At the r2SCAN+rVV10 level, fluorinated anatase TiO2(101), with 5.2 terminal F and 5.2 bridging F per nm², after adsorbing 0.9 HF per nm² (1.16 nm² surface cell) (remark: from a provisional projection) shows a H-F ICOHP (avg.), added H attached to 1 F of -9.40 eV and a ⟨ICOBI⟩(H–F), added H, CN_F = 1 of 0.70.